{"compound": "(10-10)-oriented FeNb6As2 surface", "space_group": "P-62m, no. 189", "system": "6.1-Å-thick slab", "method": "r²SCAN", "density of states within about 0.2 eV of the Fermi level [states/eV per atom]": 0.846}
{"compound": "(10-10)-oriented AgIrLa2 surface", "space_group": "R-3m, no. 166", "system": "12.1-Å-thick slab", "method": "HSE", "density of states within about 0.2 eV of the Fermi level [states/eV per atom]": 0.575}
{"compound": "La5CS4", "system": "(110) slab, thickness ≈ 13 Å, indexed as {210} in the underlying cubic cell, Ce substituted for the outermost La", "method": "GGA-PBEsol", "density of states within about 0.2 eV of the Fermi level [states/eV per atom]": 1.240, "spin polarisation near the Fermi level [%]": 63.16, "largest spin moment on one atom [μB]": 0.727}
{"compound": "Zr3Ru2NiGa3", "space_group": "P-62m", "system": "(10-10) surface, 12.3 Å film", "method": "HSE", "density of states within about 0.2 eV of the Fermi level [states/eV per atom]": 0.553}
{"compound": "(010)-oriented PdSrBa2 surface", "space_group": "Immm, no. 71", "system": "12.1-Å-thick slab", "method": "GGA-PBEsol", "density of states within about 0.2 eV of the Fermi level [states/eV per atom]": 0.914}
{"compound": "(001)-oriented VTaSi surface", "space_group": "Pnma, no. 62", "system": "11.8-Å-thick slab", "method": "HSE12s", "density of states within about 0.2 eV of the Fermi level [states/eV per atom]": 0.473}
{"compound": "Sc4Zn3Al", "space_group": "R-3m", "method": "vdW-DF-C09", "density of states within about 0.2 eV of the Fermi level [states/eV per atom]": 0.799}
{"compound": "(11-20)-oriented TaTiC surface", "space_group": "P3m1, no. 156", "system": "6.1-Å-thick slab", "method": "GGA-PBEsol", "density of states within about 0.2 eV of the Fermi level [states/eV per atom]": 0.805}
{"compound": "Co2NiAl", "space_group": "I-4m2", "system": "(100) surface, 3.6 Å film", "method": "GGA-PBEsol", "density of states within about 0.2 eV of the Fermi level [states/eV per atom]": 1.256, "spin polarisation near the Fermi level [%]": -60.56, "largest spin moment on one atom [μB]": 1.602}
{"compound": "GaZnMg4", "system": "(110) slab, thickness t ≈ 12 Å", "method": "HSE12", "remark": "doubtful", "density of states within about 0.2 eV of the Fermi level [states/eV per atom]": 0.344}
{"compound": "(110)-oriented In4ZnBa surface", "space_group": "Cmcm, no. 63", "system": "4.5-Å-thick slab", "method": "GGA-PBEsol", "density of states within about 0.2 eV of the Fermi level [states/eV per atom]": 0.622}
{"compound": "(100)-oriented In7Pd2Sc surface", "space_group": "I4/mmm, no. 139", "system": "4.5-Å-thick slab", "method": "BEEF-vdW", "density of states within about 0.2 eV of the Fermi level [states/eV per atom]": 0.721}
{"compound": "(11-20)-oriented Ni3CoFe2 surface", "space_group": "P-3m1, no. 164", "system": "4.9-Å-thick slab", "method": "r²SCAN", "density of states within about 0.2 eV of the Fermi level [states/eV per atom]": 0.940, "spin polarisation near the Fermi level [%]": -68.67, "largest spin moment on one atom [μB]": 3.276}
{"compound": "ScYGe2", "space_group": "Pmc21, no. 26", "method": "BLYP", "density of states within about 0.2 eV of the Fermi level [states/eV per atom]": 0.508}
{"compound": "(110)-oriented MnHf4 surface", "space_group": "I4/m, no. 87", "system": "10.9-Å-thick slab", "method": "HSE", "density of states within about 0.2 eV of the Fermi level [states/eV per atom]": 0.945}
{"compound": "Ni6Fe", "space_group": "R-3, no. 148", "method": "r2SCAN+rVV10", "density of states within about 0.2 eV of the Fermi level [states/eV per atom]": 0.998, "spin polarisation near the Fermi level [%]": -70.42, "largest spin moment on one atom [μB]": 3.146}